First-principles data

crystal, system, method, remark, result
the aqueous equilibrium [Pt(OH)4(H2O)2] + NO3⁻ + H⁺ ⇌ [Pt(NO3)(OH)3(H2O)2] + H2O, "ligand, in any protonation state: nitrate", ωB97M-V/SMD//B3LYP-D4 with 12 explicit outer waters, "not checked against measurements, and ωB97M-V/SMD's mean absolute error on binding constants is 2.5 log units", base-10 logarithm of the equilibrium constant at 25 °C 3.2; Δ_rG° at 25 °C -18.5 kJ mol⁻¹
the aqueous equilibrium [Ru(OH)4(H2O)2] + C6H8O7 ⇌ [Ru(C6H5O7)(OH)(H2O)2] + 3 H2O, "ligand, in any protonation state: citrate", r²SCAN-D4/SMD//B3LYP-D4 with 12 explicit outer waters, "not checked against measurements, and ωB97M-V/SMD's mean absolute error on binding constants is 2.5 log units", base-10 logarithm of the equilibrium constant at 25 °C 8.0
the aqueous equilibrium [As(C2H4NO2)(OH)5]⁻ + C2H5NO2 ⇌ [AsO(C2H4NO2)2(OH)2]⁻ + 2 H2O, "ligand, in any protonation state: glycinate", LC-ωPBE-D3(BJ)/SMD//B3LYP-D4 with no outer waters, "not checked against measurements, and ωB97M-V/SMD's mean absolute error on binding constants is 9.3 log units", base-10 logarithm of the equilibrium constant at 25 °C -1.4
aqueous-phase ligand exchange between [TeO(OH)2(H2O)] and H4SiO4 yielding [Te(H3SiO4)(OH)3] + H2O, "ligand, in any protonation state: silicate", ωB97M-V/C-PCM//B3LYP-D4 with no outer waters, "not checked against measurements, and ωB97M-V/SMD's mean absolute error on binding constants is 9.3 log units", base-10 logarithm of the equilibrium constant at 25 °C 2.0
reaction [MoO3(C3H2O4)(H2O)]²⁻ + C3H4O4 ⇌ [MoO2(C3H2O4)(C3H3O4)(OH)]²⁻ + H2O in aqueous solution, "ligand, in any protonation state: malonate", ωB97M-V/SMD//B3LYP-D4 with no outer waters, "not checked against measurements, and ωB97M-V/SMD's mean absolute error on binding constants is 9.3 log units", base-10 logarithm of the equilibrium constant at 25 °C 5.1; Δ_rG° at 25 °C -28.9 kJ mol⁻¹
aqueous ligand substitution [Ge(C2H4NO2)(OH)4]⁻ + C2H5NO2 → [Ge(C2H4NO2)2(OH)3]⁻ + H2O, "ligand, in any protonation state: glycinate", LC-ωPBE-D3(BJ)/SMD//B3LYP-D4 with no outer waters, "not checked against measurements, and ωB97M-V/SMD's mean absolute error on binding constants is 9.3 log units", base-10 logarithm of the equilibrium constant at 25 °C 0.4
the aqueous equilibrium [CrO2(OH)2] + C2H4O2 ⇌ [CrO3(C2H4O2)] + H2O, "ligand, in any protonation state: acetate", ωB97M-V/SMD//B3LYP-D4 with 12 explicit outer waters plus a DLPNO-CCSD(T) correction found without them, "not checked against measurements, and ωB97M-V/SMD's mean absolute error on binding constants is 2.5 log units; a large T1 diagnostic; a species often fell apart among outer waters; a species may have a lower form", base-10 logarithm of the equilibrium constant at 25 °C -3.4
aqueous-phase ligand exchange between [WO(OH)3(H2O)2] and H4SiO4 yielding [WO(H3SiO4)(OH)2(H2O)2] + H2O, "ligand, in any protonation state: silicate", ωB97M-V/SMD//B3LYP-D4 with 12 explicit outer waters, "not checked against measurements, and ωB97M-V/SMD's mean absolute error on binding constants is 2.5 log units", base-10 logarithm of the equilibrium constant at 25 °C 1.3; Δ_rG° at 25 °C -7.6 kJ mol⁻¹